DFT results

1. HfMn2Ga4 (space group Immm, #71): r²SCAN electronic density of states near the Fermi level (within about 0.2 eV) 0.453 states/eV per atom, spin polarization near the Fermi level -29.92 %, largest on-site spin moment 3.700 μB
2. RhAg3Cu4 (space group P2/m, #10), (001) biaxial strain, ε = +2.4%: LDA electronic density of states near the Fermi level (within about 0.2 eV) 0.514 states/eV per atom
3. W2Au (space group C2/m, #12): PBEsol electronic density of states near the Fermi level (within about 0.2 eV) 0.691 states/eV per atom, VRH shear modulus G 80.46 GPa, Hill-averaged Young's modulus 218.4 GPa, Poisson's ratio (Hill) 0.357, longitudinal wave velocity of the polycrystalline aggregate 4.328 km/s, S-wave velocity of the polycrystalline material 2.038 km/s
4. Zr5S4 (space group I4/m, #87), pressurized to 10 GPa: r²SCAN electronic density of states near the Fermi level (within about 0.2 eV) 0.603 states/eV per atom
5. MoCr5AlGa (space group Pmm2, #25), (001) biaxial strain, ε = +2.4%: PBEsol electronic density of states near the Fermi level (within about 0.2 eV) 0.676 states/eV per atom, elastic strain energy 19.37 meV atom⁻¹, half-trace of the in-plane stress tensor (compression negative) 10.33 GPa
6. La2VNiO6 (space group R-3, #148), (0001) biaxial strain, ε = +0.5%: PBEsol (remark: not the ground state) electronic density of states near the Fermi level (within about 0.2 eV) 0.556 states/eV per atom, spin polarization near the Fermi level 37.81 %, largest on-site spin moment 1.352 μB, elastic strain energy 0.429 meV atom⁻¹, half-trace of the in-plane stress tensor (compression negative) 1.502 GPa
7. Pd2Cu2Ag3 (space group Cm, #8), biaxially strained by +3% in the (010) plane, cell otherwise fixed: PBEsol electronic density of states near the Fermi level (within about 0.2 eV) 0.314 states/eV per atom, elastic strain energy 22.59 meV atom⁻¹, half-trace of the in-plane stress tensor (compression negative) 7.742 GPa
8. PdSe (palladium(II) selenide) (space group R-3m, #166): r2SCAN+rVV10 electronic density of states near the Fermi level (within about 0.2 eV) 0.532 states/eV per atom, mean Fermi velocity ⟨vF⟩ 6.698 10⁵ m/s
9. MgSc4Al5 (space group P4/mmm, #123), biaxially strained by +3% in the (001) plane, cell otherwise fixed: PBEsol electronic density of states near the Fermi level (within about 0.2 eV) 0.600 states/eV per atom, elastic strain energy 16.32 meV atom⁻¹, half-trace of the in-plane stress tensor (compression negative) 4.350 GPa
10. Pb2NbSnO6 (space group P4/mmm): HSE06 (remark: doubtful) electronic density of states near the Fermi level (within about 0.2 eV) 0.252 states/eV per atom
11. AsSe (arsenic monoselenide) (space group P63/mmc, #194), pressurized to 4.5 GPa: r2SCAN+D3(BJ) (remark: doubtful) electronic density of states near the Fermi level (within about 0.2 eV) 0.498 states/eV per atom
12. Mg3Y4Sn (space group R-3m, #166), -2.4% uniaxial deformation along [11-20]: r2SCAN-L electronic density of states near the Fermi level (within about 0.2 eV) 0.740 states/eV per atom
13. Nb2CSb MAX phase (space group P63/mmc, #194): r²SCAN electronic density of states near the Fermi level (within about 0.2 eV) 0.511 states/eV per atom, VRH shear modulus G 81.96 GPa, Hill-averaged Young's modulus 213.2 GPa, C11 253.6 GPa, C12 114.4 GPa, C13 148.1 GPa
14. AgCu7 (space group P-6m2, #187), pressurized to 6 GPa: r²SCAN electronic density of states near the Fermi level (within about 0.2 eV) 0.294 states/eV per atom
15. fluorite-type AuIn2: PBEsol electronic density of states near the Fermi level (within about 0.2 eV) 0.343 states/eV per atom, mean Fermi velocity ⟨vF⟩ 11.60 10⁵ m/s
16. Ag2PdSn (space group P3m1): r²SCAN electronic density of states near the Fermi level (within about 0.2 eV) 0.304 states/eV per atom